Simulation summary

[r2SCAN+rVV10 with HSE06 band edges] Al2SiTe [I-42d], Al-site Ce: no-phonon line energy for electron trapping by the defect in charge state +1 = 1.02 eV, relaxation energy for electron capture in charge state +1 = 0.32 eV, ⟨ħω⟩ (e⁻ capture, initial q = +1) = 22 meV, lower-bound Huang-Rhys factor for capture of an electron by the defect with charge +1 = 14.6, classical CC-diagram barrier to nonradiative electron trapping by a defect of charge +1 = 0.40 eV, vertical emission energy for radiative electron capture by the +1 state = 0.71 eV
[r2SCAN+rVV10 with HSE06 band edges] GeAsS [Pnna], Ge vacancy, site 4c at 0.25 0 0.24 (remark: further charges may be stable): no-phonon line energy for electron trapping by the defect in charge state 0 = 1.81 eV, relaxation energy for electron capture in charge state 0 = 1.51 eV
[r2SCAN with HSE06 band edges] SrCu2GeSe4 [Ama2], Sr-site Tb, in the growth limit that most favours this defect: formation energy E_f of the defect with charge +1 for a Fermi level at the top of the valence band = 0.46 eV, formation energy E_f of the defect with charge -1 for a Fermi level at the top of the valence band = 3.43 eV
[r2SCAN] Bi2(SeO3)2(SeO4) [C2/c]: theoretical SOC-corrected minimum direct gap = 3.71 eV
[r2SCAN+rVV10] CsFe2Se3 [Cmcm], (130) slab, terminated by Se over Se: theoretical surface band gap = 0.90 eV
[r2SCAN] ordered NbW0.25Mo0.75 [P4/mmm], (100) slab, terminated by WMo3 over 4 Nb: vacuum work function = 3.98 eV
[r2SCAN] T-La2CuO4 [I4/mmm], (101) surface, ending in O over La, from the bulk band edges: ionization potential (IP) = 3.38 eV
[r2SCAN+rVV10] CsAgHfTe3 [P2_1/m]: volume per atom = 33.7 Å³/atom